TaWS4, 2D sheet; PBEsol; work function φ: 5.91 eV